At the PBEsol level, Mo2 Ru1 V3 (#123) shows a resistivity times mean free path, ρλ (in the basal plane) of 6.898 10⁻¹⁶ Ω m², a resistivity times mean free path, ρλ (along c) of 8.067 10⁻¹⁶ Ω m², a Poisson's ratio (Hill average) of 0.340, a longitudinal speed of sound in a polycrystal of 6.467 km/s, a transverse speed of sound in a polycrystal of 3.183 km/s and an elastic Debye temperature of 444.4 K.

At the BLYP level, As1 S3 Sc1 (#161) shows a formation energy of -1.1 eV per atom.